Computed values

rhombohedral Pb7SSe5Te (space group No. 160) / DFT-r2SCAN / cell volume per atom: 30 Å^3/atom
tetragonal Mn2ScSi2 (space group No. 139) / MACE-MPA-0 (machine-learned potential) (remark: without LO-TO splitting) / ω_max(Γ): 413 cm⁻¹
tetragonal GeSY (space group No. 129) / HSEsol / calculated Eg: 0.0 eV
NaRbSeO4 (space group I-4) / SevenNet-0 (machine-learned potential) / K0: 22 GPa
monoclinic As2CaO8Sn (space group No. 12), using the CaSnP2O8 cell parameters / DD-RSH-CAM / calculated Eg^dir: 7.019 eV
tetragonal lithium strontium orthosilicate (space group No. 121) / AM05 / calculated Eg: 5.2 eV
monoclinic silver plumbite (space group No. 15), (010) biaxial strain, ε∥ = +2.4%, ε⊥ = 0 / PET-OMat-S (machine-learned potential) / strain energy per atom: 7.522 meV atom⁻¹ / average in-plane stress (tensile positive): 2.545 GPa
Cu2InGaSe2O2 (space group Fmm2) / DFT-r2SCAN / lowest Γ-point phonon frequency excluding acoustic modes (imaginary reported as negative): -32.89 cm⁻¹